Calculated properties

formula  space group  system  theory  result  measured
ditantalum silicide  I4/mcm  (101) surface, 3.9 Å film  PBE  WF 4.2 eV  -
Hf2GeSiO8  I-4  V substituting for Hf (site 2 of 2), 1 in 4  PBEsol  lattice parameter a 4.756 angstrom; cell parameter along the c axis 10.20 angstrom; average distance from the dopant site to its 8 nearest neighbors 2.098 angstrom; per-atom volume change ΔV/V0 -2.885 %  -
Al5YN6  P3m1  Ge substituting for Al (site 2 of 5), 1 in 15  PBEsol  lattice parameter a 3.193 angstrom; cell parameter along the c axis 15.79 angstrom; average distance from the dopant site to its 4 nearest neighbors 1.895 angstrom; per-atom volume change ΔV/V0 0.844 %  -
θ-alumina  -  (100) surface, 17.4 Å film  HSE06@PBE  E_vac − E_CBM 2.2 eV  Al2O3 (amorphous): electron affinity 3 eV